Simulation summary

1. YMn2Cu (space group R3m): GGA-PBEsol (remark: doubtful: the run may have ended in a false, metastable or unconverged electronic or spin state) density of states within about 0.2 eV of the Fermi energy 0.503 states/eV per atom
2. Pd3In (space group Pm-3m), -1.5% biaxial strain in the (111) plane: GGA-PBEsol density of states within about 0.2 eV of the Fermi energy 0.806 states/eV per atom, ⟨v_F⟩ 3.590 10⁵ m/s, ΔE vs. the undeformed cell 6.810 meV atom⁻¹, mean in-plane stress σ_∥ (positive = tensile) -4.836 GPa